Computed values

formula	space group	functional	color coordinate L*	CIELAB a*	CIELAB b*	chroma in the CIE L*a*b* colour space
Co3Ge	Pm-3m	DFT-r2SCAN	79	2	-2	3
Ca5Ni3	I4/mcm	DFT-r2SCAN	79	1	1	2
MgGa5	C2/m	DFT-r2SCAN	95	-1	0.00	1
Sc3NiSi2	Pnma	DFT-r2SCAN	75	2	4	4
ScTiFeCo	F-43m	DFT-r2SCAN	77	1	-3	3
Fe3Pt	Fm-3m	DFT-r2SCAN	82	1	2	2
YSc6Mg	P-6m2	DFT-r2SCAN	79	0.00	-3	3
Ca2ZnAl7	P-4m2	DFT-r2SCAN	82	2	-5	6
Y2MgNi2	P4/mbm	DFT-r2SCAN	81	3	0.00	3
Nb2NiGa3	P6_3/mmc	DFT-r2SCAN	78	-1	4	4
NbV2Fe3	P4/mmm	DFT-r2SCAN	76	3	-1	4
La2Pd3P	Fmmm	DFT-r2SCAN	73	2	1	2
Ni3PtGa3Al	R3	DFT-r2SCAN	77	-2	1	3
Sc6NiGe2	P-62m	DFT-r2SCAN	71	-4	-4	6
Ca4Al3Si	Pmm2	DFT-r2SCAN	75	7	7	10
K8CaSe6	I-42m	r²SCAN+rVV10	40	24	4	24
Sc3O2S2	C2/m	DFT-r2SCAN	36	6	-10	12
LaNiN3	Cmmm	DFT-r2SCAN	72	2	0.00	2
Ni2ZnGe	P4/mmm	DFT-r2SCAN	74	1	12	12
HfTi4Al	Cmmm	DFT-r2SCAN	80	0.00	3	3
Mg7Zn2Ga2	C2/m	DFT-r2SCAN	93	0.00	0.00	0.00
Sr2SbO2Se2	C2/m	DFT-r2SCAN	58	-4	3	5
Ti6MnP2	P-62m	DFT-r2SCAN	79	2	6	6
tungsten mononitride	Cm	DFT-r2SCAN	72	-1	-1	2
Sr2MgPt3Sn4	P-4m2	DFT-r2SCAN	77	-1	18	18
La3Rh4Ge4	I-43m	DFT-r2SCAN	75	-2	0.00	2
Hf9InSn2	P4/mmm	DFT-r2SCAN	77	6	2	6
CoCuGe	P4/nmm	DFT-r2SCAN	79	1	3	4
Sc4NiCu2Zn	R-3m	DFT-r2SCAN	69	0.00	3	3
WSi	P2_13	DFT-r2SCAN	67	4	-8	9
AgGa2	I4/mcm	DFT-r2SCAN	92	-1	0.00	1
Nb2Ru3Pd3	Pmmm	DFT-r2SCAN	84	0.00	-1	1